Formula & Space group & System & Method & Result & expt. \\
\hline
Ca2NF & Pnma, no. 62 & - & revTPSS & theoretical least direct gap 1.72 eV & - \\
Ga3ZnHgAs3Se2 & Pca21, no. 29 & - & r2SCAN+rVV10 & binding energy of a hydrogen-like donor 4.6 meV; orbital radius of a hydrogen-like donor 118.0 Å; static permittivity that screens a point charge 13.4 & - \\
Ba3O5C & I4/mcm, no. 140 & - & r2SCAN & magnetic moment 0.00 μB/atom & - \\
LaGdSiO5 & P21/c & - & r2SCAN+U ΔSCF & Stokes shift of Ce³⁺ 0.63 eV & - \\
MoTiTe2S2 & R-3m, no. 166 & - & r2SCAN+rVV10 & shear modulus 29 GPa; Young's modulus 70 GPa & - \\
CsBaSr2Mg7Al9N16 & P1 & - & r2SCAN & density 3.96 g/cm³; energy above competing phases 11 meV/atom; cohesive energy 4.77 eV/atom & - \\
Sn3Al2Cu3Ir2TaHf4 & C2, no. 5 & - & HSE06 & theoretical least direct gap 0.72 eV; theoretical band gap with spin-orbit coupling 0.52 eV & - \\
Ni3CoO6 & R3 & - & r2SCAN & shear modulus 97 GPa; Young's modulus 257 GPa & - \\
(H3O)NO3 & R3 & - & r2SCAN+rVV10 & bulk modulus 18 GPa & - \\
WB & Pnma & (001) surface & r2SCAN & surface energy 2.81 J/m2 & - \\
InBiNa2Te4 & R-3m, no. 166 & - & HSE06 & theoretical least direct gap 1.30 eV; theoretical band gap with spin-orbit coupling 0.69 eV & - \\
Lu4Ta12O35S & Cm & - & r2SCANh & magnetic moment 0.00 μB/atom & - \\
MoTaRbSe2S2 & Pmm2, no. 25 & - & r2SCAN+rVV10 & bulk modulus 53 GPa & - \\
Sc5Ni2Sn & I4/mcm & - & r2SCAN & bulk modulus 75 GPa & - \\
RhBiO3 & Cmcm, no. 63 & - & r2SCAN & volume 12.2 Å³/atom & - \\
InSe & R-3m, no. 166 & - & HSE06 & theoretical band gap 1.38 eV & InSe (layered): band gap = 1.29 eV (indirect) \\